Simulation summary

When Mn2CoGa in P4mm (lattice fixed to that of Mn2CoAl) is calculated with MACE-MPA-0 (machine-learned potential) (remark: without LO-TO splitting), the highest-frequency Γ mode without LO–TO splitting is 224 1/cm.
We ran r²SCAN on TiAl in P6_3/mmc (remark: without LO-TO splitting) and found that its highest-frequency Γ mode without LO–TO splitting is 356 1/cm.
We ran SOGGA11 on LiAg2SbS4 in I-4 (remark: without LO-TO splitting) and found that its highest-frequency Γ mode without LO–TO splitting is 336 1/cm.
We ran HSE12s on SrMgHfPt2 in I-4m2 (remark: without LO-TO splitting) and found that its highest-frequency Γ mode without LO–TO splitting is 295 1/cm.
We ran GGA-PBEsol on Rh2CdCu3 in Cmmm (lattice fixed to that of Rh2CdZn3) (remark: without LO-TO splitting) and found that its highest-frequency Γ mode without LO–TO splitting is 211 1/cm.
We ran PET-MAD-S 1.6 (machine-learned potential) on InGaAl6N8 in P3m1 (remark: without LO-TO splitting) and found that its highest-frequency Γ mode without LO–TO splitting is 812 1/cm.
We ran PET-OMat-S (machine-learned potential) on YCu4Ga2 in I4/mmm (remark: without LO-TO splitting) and found that its highest-frequency Γ mode without LO–TO splitting is 280 1/cm.
We ran SevenNet-0 (machine-learned potential) on Cr2AlB in P6_3/mmc (-1.6% [11-20] uniaxial strain) (remark: without LO-TO splitting) and found that its highest-frequency Γ mode without LO–TO splitting is 883 1/cm.
We ran PET-OMat-S (machine-learned potential) on Hf4SnPbAs6 in I-42m (remark: without LO-TO splitting) and found that its highest-frequency Γ mode without LO–TO splitting is 232 1/cm.
When CsTlGeCl5Br in Imm2 is calculated with PET-MAD-S 1.6 (machine-learned potential) (remark: without LO-TO splitting), the highest-frequency Γ mode without LO–TO splitting is 295 1/cm.
We ran r2SCAN+D3(BJ) on Sc4SSe3Te2 in R3m (remark: without LO-TO splitting) and found that its highest-frequency Γ mode without LO–TO splitting is 312 1/cm.
When SrMgZn2F8 in Cmmm (+2.4% biaxial strain in the (001) plane) is calculated with r2SCAN+D4 (remark: without LO-TO splitting), the highest-frequency Γ mode without LO–TO splitting is 485 1/cm.
We ran Stillinger-Weber (force field) on Cd2Hg2SeS2Te in Pm (+2% uniaxial strain along [010], other dimensions held) (remark: without LO-TO splitting) and found that its highest-frequency Γ mode without LO–TO splitting is 350 1/cm.
We ran HSE on CaMnF6 in R-3m (remark: without LO-TO splitting) and found that its highest-frequency Γ mode without LO–TO splitting is 650 1/cm.
We ran r²SCAN on ZrSnO4 in I-4m2 (remark: without LO-TO splitting) and found that its highest-frequency Γ mode without LO–TO splitting is 713 1/cm.
When In3AlBi4 in P-43m is calculated with PET-OMat-S+D3(BJ) (machine-learned potential) (remark: without LO-TO splitting), the highest-frequency Γ mode without LO–TO splitting is 258 1/cm.
When Cs2Rb2CdP2 in R-3m is calculated with PET-MAD-S 1.6 (machine-learned potential) (remark: without LO-TO splitting), the highest-frequency Γ mode without LO–TO splitting is 338 1/cm.
We ran HSE on Zr6RuIn2 in P-62m (remark: without LO-TO splitting) and found that its highest-frequency Γ mode without LO–TO splitting is 202 1/cm.
When Ti3Ir2Pt in P4/mmm ((001) in-plane biaxial strain of +2.4%) is calculated with PET-OMAD-S (machine-learned potential) (remark: without LO-TO splitting), the highest-frequency Γ mode without LO–TO splitting is 288 1/cm.
We ran r²SCAN on WRu3Al2 in P4/mmm (remark: without LO-TO splitting) and found that its highest-frequency Γ mode without LO–TO splitting is 365 1/cm.
When Pt2Si in I4/mmm (-2% [001] uniaxial strain) is calculated with MACE-MPA-0 (machine-learned potential) (remark: without LO-TO splitting), the highest-frequency Γ mode without LO–TO splitting is 310 1/cm.
We ran r²SCAN on PtAg3 in Pm-3m (uniaxial strain ∥ [001]: +2%, transverse dimensions constant) (remark: without LO-TO splitting) and found that its highest-frequency Γ mode without LO–TO splitting is 169 1/cm.
We ran r²SCAN on LaPd4Zn in Cmmm ((100)-plane biaxial strain: -4.5%, cell clamped out of plane) (remark: without LO-TO splitting) and found that its highest-frequency Γ mode without LO–TO splitting is 303 1/cm.
When In5N2PAs2 in R3m (+2.4% biaxial strain in the (0001) plane, other dimensions held) is calculated with GGA-PBEsol (remark: without LO-TO splitting), the highest-frequency Γ mode without LO–TO splitting is 494 1/cm.